Calculated properties

Compound & Space group & Case & Functional & Formation energy per atom [eV per atom] \\
\hline
In2AsSe & P-3m1 & NM calculation & r²SCAN+rVV10 & -0.5 \\
Al3CoEr2 & P63/mmc & - & r2SCAN & -0.5 \\
VAgCl5 & P-1 & - & HSE06 & -1.1 \\
PtSr2B10 & Pbam & - & HSEsol & -0.5 \\